[HISS] interstitial O near the interface of SiO2 on the polar faces of 4H-SiC, 0.6 Å into the amorphous SiO2 from interface 2, the C face, (000-1), of 4H-SiC against SiO2, bonded to 1 C + 2 Si at charge +2, bonded to 2 Si at charge -2 (remark: one site in one model; one charge is only metastable; the same calculation in HSE06 missed its lab check): transition level above valence band of 4H-SiC (+1/0) = -0.89 eV